Calculated properties

Rb$_2$CeO$_3$ (No. 12) was studied in r2SCAN, where its O rms displacement from equilibrium along a, ⟨u_a²⟩^(1/2), at 298 K equals 0.110 Å, its rms displacement of O along the b axis at 298 K equals 0.109 Å and its √⟨u_c²⟩ of O at 298 K equals 0.102 Å. Within r2SCAN, GeRuTe (No. 14) is found to have a Te rms displacement from equilibrium along a, ⟨u_a²⟩^(1/2), at 298 K of 0.066 Å, an rms displacement of Te along the b axis at 298 K of 0.062 Å and a √⟨u_c²⟩ of Te at 298 K of 0.060 Å. Within r2SCAN+rVV10, ordered SrTe$_{0.8}$Se$_{0.2}$ (No. 139) is found to have a √⟨u_c²⟩ of Sr at 298 K of 0.107 Å, an rms thermal displacement of Sr atoms normal to the c axis at 298 K of 0.109 Å, a √⟨u_c²⟩ of Te at 298 K of 0.103 Å, an rms thermal displacement of Te atoms normal to the c axis at 298 K of 0.101 Å, a √⟨u_c²⟩ of Se at 298 K of 0.099 Å and an rms thermal displacement of Se atoms normal to the c axis at 298 K of 0.116 Å. Within r2SCAN+U, UVO$_5$ (No. 57) is found to have an O rms displacement from equilibrium along a, ⟨u_a²⟩^(1/2), at 298 K of 0.100 Å, an rms displacement of O along the b axis at 298 K of 0.091 Å and a √⟨u_c²⟩ of O at 298 K of 0.095 Å.